Compound & Symmetry & Case & Method & Remark & Result \\
\hline
CaPbMo2O8 & I-4 & - & r2SCAN meta-GGA & - & m$_{h}$* (harmonic average over directions) 1.865 m₀ \\
SNAS (Sr$_{3}$Al$_{3}$Si$_{2}$NbO$_{14}$) & - & - & optB88-vdW & doubtful & m$_{h}$* (harmonic average over directions) 2.748 m₀ \\
As2Cu3K2Rb & #166 & - & DFT-LDA & doubtful & m$_{h}$* (harmonic average over directions) 0.910 m₀ \\
InAlTeSe$_{2}$ & Cm, #8 & on the lattice of InAlTeS2 & rVV10 & - & m$_{h}$* (harmonic average over directions) 0.508 m₀ \\
Cd$_{3}$PbS$_{3}$Se & Amm2, #38 & - & DFT-LDA & - & m$_{h}$* (harmonic average over directions) 0.864 m₀ \\
ordered Ga$_{0.2}$Al$_{0.8}$As$_{0.2}$Sb$_{0.8}$ & Imm2, #44 & - & TASK & - & m$_{h}$* (harmonic average over directions) 0.222 m₀ \\
Mg$_{3}$In$_{2}$P$_{4}$ & C2/c, #15 & at 6 GPa & vdW-DF3-opt1 & - & m$_{h}$* (harmonic average over directions) 0.481 m₀ \\
RbSbTe2 & R3m & - & DFT (PBEsol) & - & m$_{h}$* (harmonic average over directions) 0.985 m₀; Hill shear modulus 14.94 GPa; Hill Young's modulus E$_{H}$ 38.10 GPa; C$_{11}$ 46.32 GPa; C$_{12}$ 18.28 GPa \\